Calculated properties

Within vdW-DF, RhNi3Cu4 (I4/mmm, #139) is found to have a theoretical energy band gap of 0.00 eV. MgZn3Se4 (P-43m, #215) was studied in HISS, where its lowest optical-branch frequency at the BZ center (negative for an imaginary mode) equals 75.94 cm^-1. Within hybrid DFT (HSE06), Ca2AgBiS4 (P2/m, #10) is found to have a theoretical lowest direct bandgap of 2.111 eV. Mg2Hg2SSe3 (P3m1, #156) was studied in DFT (PBEsol), where its formation enthalpy equals -0.70 eV per atom. Mn2Co3GaS8 (R-3m) was studied in DFT (r2SCAN) (remark: not the ground state), where its polycrystalline shear modulus in the Voigt-Reuss-Hill approximation equals 46.62 GPa, its Young's modulus (Voigt–Reuss–Hill average) equals 121.0 GPa, its single-crystal elastic constant C11 equals 169.0 GPa, its single-crystal elastic constant C12 equals 66.06 GPa, its single-crystal elastic constant C13 equals 62.12 GPa and its single-crystal elastic constant C33 equals 179.7 GPa. Within DFT (r2SCAN), Cu2TiSe2Te (Imm2, #44) (-1.5% biaxial strain in the (001) plane) is found to have a theoretical energy band gap of 0.40 eV. Within DFT (PBEsol), Fe3Ni5 (R-3m) (-1.6% biaxial strain in the (0001) plane) is found to have a density of states N(E) averaged over approximately EF ± 0.2 eV of 0.899 states/eV per atom, a spin polarisation near the Fermi level of -40.05 %, a maximum local spin moment of 2.372 μB, a total energy per atom referenced to zero strain of 8.166 meV atom⁻¹ and an average in-plane normal stress (+ tensile, − compressive) of -7.624 GPa. Within DFT (PBEsol), Ti5In4Al (P4/mmm, #123) is found to have a V/N of 17.9 Å³ per atom. Within DFT (PBEsol), Mg2TaN3 (C2/c, #15) is found to have a hole conductivity effective mass (directional harmonic mean) of 0.589 mₑ, a polycrystalline shear modulus in the Voigt-Reuss-Hill approximation of 73.27 GPa, a Young's modulus (Voigt–Reuss–Hill average) of 190.0 GPa, a VRH Poisson's ratio of 0.296 and a longitudinal sound velocity vl (polycrystalline) of 6.413 km/s. Within MACE-MPA-0 (machine-learned potential), Co3Al2B2 (Cmmm, #65) is found to have a lowest optical-branch frequency at the BZ center (negative for an imaginary mode) of 105.6 cm^-1. Within DFT (PBEsol), NaAgCdSeS (P3m1, #156) (+1.5% uniaxial strain along [1-100]) is found to have a total energy per atom referenced to zero strain of 0.624 meV atom⁻¹ and a tension-positive uniaxial stress of 0.710 GPa. HgZn6Te7 (I-4m2) was studied in hybrid DFT (HSE06), where its theoretical energy band gap equals 1.70 eV. Within r2SCAN+rVV10, Au2Cu3NiIn2 (Amm2) is found to have a V/N of 15.0 Å³ per atom. Within DFT (r2SCAN), WTi2Si2C5 (R3m, #160) is found to have a formation enthalpy of -0.08 eV per atom. Within rev-vdW-DF2, Sb2TeSeS (C2/m, #12) is found to have a theoretical energy band gap of 0.00 eV. Within hybrid DFT (HSE06), Sc3As2Se (P-3m1, #164) (on the lattice of Sc3As2S) is found to have a theoretical energy band gap of 0.00 eV.